TiGeO3 (R-3)
functional: r2SCAN+U+rVV10
energy cost of exfoliation per unit area (ΔE_exf): 15.8 meV/Å²
exfoliation energy: 34 meV atom⁻¹
ionization potential of the 2D sheet: 6.05 eV
electron affinity of the monolayer: 4.02 eV